Computed values

gaseous Al(CH2tBu)Cl2 (name: dichloro(neopentyl)aluminium) was studied in binary-encounter-Bethe (BEB) theory on Hartree-Fock orbitals with an ωB97M-V threshold (remark: not checked against measurements), where its total cross section for ionization by electron impact at 12 eV equals 0.250 Å², its total cross section for ionization by electron impact at 15 eV equals 2.03 Å², its total cross section for ionization by electron impact at 20 eV equals 7.03 Å², its total cross section for ionization by electron impact at 30 eV equals 14.2 Å², its total cross section for ionization by electron impact at 50 eV equals 20.2 Å² and its total cross section for ionization by electron impact at 70 eV equals 21.4 Å².
Within binary-encounter-Bethe (BEB) theory on Hartree-Fock orbitals with an ωB97M-V threshold, gaseous CHF2CH2 (name: 2,2-difluoroethyl radical) (remark: not checked against measurements) is found to have a total cross section for ionization by electron impact at 12 eV of 0.109 Å², a total cross section for ionization by electron impact at 15 eV of 0.297 Å², a total cross section for ionization by electron impact at 20 eV of 1.01 Å², a total cross section for ionization by electron impact at 30 eV of 2.90 Å², a total cross section for ionization by electron impact at 50 eV of 4.99 Å² and a total cross section for ionization by electron impact at 70 eV of 5.80 Å².